Simulation summary

crystal; symmetry; case; functional; remark; defect formation energy [eV]
Au3In2Pd4; C2/m; neutral Pd vacancy defect (next to 6 Au, 3 In and 3 Pd), 36-atom cell, from the pure elements; DFT-PBEsol; -; 1.08
AlFe8Ti3; R3m; neutral Ti vacancy defect (next to 1 Al, 12 Fe and 3 Ti), 36-atom cell, from the pure elements; DFT-r2SCAN; doubtful: it includes the strain energy of another functional's geometry; 3.70
Sc3Ir3Ge2Si; P31m; neutral Ge vacancy, 27-atom cell, from the pure elements; DFT-PBEsol; -; 3.47
In3PSb2; P3m1; neutral P-on-In antisite (site 4 of 6), 36-atom cell, from the pure elements; DFT (LDA); doubtful: it includes the strain energy of another functional's geometry; 2.21
ordered Hf0.5Zr1.5N; Cmmm; neutral N vacancy defect (site 3 of 3), 24-atom cell, from the pure elements; DFT-PBEsol; -; 4.42
In6La5Y; C2/m; neutral In vacancy defect (next to 6 In, 7 La and 1 Y), 24-atom cell, from the pure elements; DFT-PBEsol; doubtful: it relaxed to a cell whose proportions differ from the given one's by over 8%; 1.61
Mo8P5; Pm; neutral Mo vacancy defect (site 5 of 8), 26-atom cell, Mo-rich; r²SCAN+SOC; doubtful: it includes the strain energy of another functional's geometry; 1.26
Al5SnSr5; P-6m2; neutral B interstitial defect, 44-atom cell, from the pure elements; DFT (LDA); doubtful: it includes the strain energy of another functional's geometry; 1.60
Ba6AgN; R-3; neutral Ag vacancy, 32-atom cell, from the pure elements; DFT-r2SCAN; -; 0.36
Nb2PtPd9; P4/mmm; neutral Pt-on-Pd antisite (site 3 of 4), 24-atom cell, from the pure elements; DFT-PBEsol; -; -0.33
Sr10Si10O; C2/m; neutral Si vacancy (6-fold site), 42-atom cell, from the pure elements; DFT-HSE06; doubtful: it includes the strain energy of another functional's geometry; 1.56
Mg3Pb5S8; Amm2; neutral S vacancy defect (site 2 of 6), 32-atom cell, from the pure elements; DFT-r2SCAN; -; 2.86
LaNiP2V; I-4m2; neutral Ni-on-vanadium antisite, 25-atom cell, from the pure elements; DFT-r2SCAN; doubtful: it includes the strain energy of another functional's geometry; 0.17
ordered CdS0.6Se0.4; Immm; neutral Se vacancy defect, 30-atom cell, from the pure elements; DFT (LDA); doubtful: it includes the strain energy of another functional's geometry; 1.70
Cu7Ir; Fm-3m; neutral Ir vacancy defect, 32-atom cell, Cu-rich; PET-MAD-S 1.6 (machine-learned potential); -; 1.61
Mo3ReS4Se4; Pmm2; neutral H interstitial defect, 24-atom cell, from the pure elements; HSE06+D3(BJ); doubtful: it includes the strain energy of another functional's geometry; 1.50